compound  space group  system  method  result
ordered In1.5Al0.5O3  Cm, No. 8  with the lattice vectors of Ga3AlO6  DFT-LDA  mean electron mass 0.21 m_e
PdNiGe2 (palladium nickel germanide)  Pmn21, No. 31  +1.5% axial strain in the [001] direction  MACE-MPA-0 (machine-learned potential)  energy relative to the unstrained cell 0.837 meV/atom; uniaxial stress, positive in tension 1.190 GPa